Computed values

AuY3Zn2 [P-3m1] by MACE-MPA-0 (machine-learned potential) → C44 28.43 GPa, Poisson's ratio (Voigt–Reuss–Hill average) 0.292, polycrystalline longitudinal sound velocity 3.862 km/s, isotropic aggregate V_S 2.093 km/s, elastic Debye temperature θ_D 243.8 K
Ge2S2SnTe [P3m1] by HSEsol → computed bandgap 0.51 eV